## Nb1 O5 Ta1 (Pm), (001)-plane biaxial strain: +2.4%
PBEsol results
longest distance from Ta to its first shell of neighbours: 2.131 Å
strain normal to the (001) plane: -1.458 %